Simulation summary

## GaAl2N3 in Imm2, #44
optB88-vdW results
remark: doubtful
conduction-band effective mass: 0.38 mₑ

## Na2Li2CaBi2 in R-3m
r²SCAN results
conduction-band effective mass: 0.09 mₑ

## CH8N4O4S in P-1, #2, at a pressure of 0.5 GPa
HSE06+D3(BJ) results
conduction-band effective mass: 5.13 mₑ

## Ba2Sr4N3H3 in C2/m, #12, +1.5% (010) biaxial strain
r²SCAN+rVV10 results
conduction-band effective mass: 0.59 mₑ

## scheelite-type potassium pertechnetate in I41/a, #88, -1.6% (001) biaxial strain
rSCAN results
conduction-band effective mass: 2.63 mₑ

## Zn3SnCd6S2Te8 in P1, #1
GGA-PBEsol results
conduction-band effective mass: 0.16 mₑ

## B2 barium monoxide
GGA-PBEsol results
conduction-band effective mass: 0.42 mₑ
observed: BaO (phase not stated): electron mass 0.86 m_e (500 to 700 K, polaron, Hall mobility)

## YSc2In2N5 in R3m, #160, +2.25% [0001] uniaxial strain
r²SCAN results
conduction-band effective mass: 0.56 mₑ

## Pb2NiF6 in P-3m1, #164
HSE results
conduction-band effective mass: 0.76 mₑ

## PbZnS2 in P3m1, #156, at a pressure of 2 GPa
r²SCAN results
conduction-band effective mass: 0.43 mₑ

## C5H12Cl2N2Pd in P212121, #19
r²SCAN+rVV10 results
conduction-band effective mass: 4.09 mₑ

## chalcopyrite AgGaS2 in I-42d
TASK results
conduction-band effective mass: 0.23 mₑ

## CaSnZn2O4 in P2/m, #10
r²SCAN results
conduction-band effective mass: 0.35 mₑ

## beta-O in R-3m, +1% biaxial strain in the (0001) plane
HSEsol results
conduction-band effective mass: 2.69 mₑ

## Mg3Nb2O8 in C2/m, #12
GGA-PBEsol results
conduction-band effective mass: 2.30 mₑ

## krypton in Fm-3m, #225, at a pressure of 8 GPa
r²SCAN+D3(BJ) results
conduction-band effective mass: 0.34 mₑ
observed: Kr (solid, Fm-3m) at ambient pressure: electron mass 0.5 m_e (from Wannier series of methyl iodide impurity, impurity absorption spectra)